Within r2SCAN ΔSCF on r2SCAN+rVV10 geometries, a surface Hf atom (bonded to 4 O, and to C of the adsorbate; 0.8 Å below the adsorbate-free surface's top heavy atom) beside reacted AlEt3 (split into C4H10Al (on Hf and O) and C2H5 (on Hf)) on pristine (001) facet of m-HfO2 (θ = 0.95 nm⁻²) (remark: its lab check passed, but had no case like this; the surface is metastable, as it has a lower form; other products may be lower; less sure for a transition metal in a compound) is found to have a Hf 4f7/2 BE shift from the substrate signal of -0.34 eV, a Hf 4f7/2 initial-state shift vs. the substrate line of -0.48 eV and a Hf 4f7/2 final-state shift vs. the substrate line of 0.14 eV.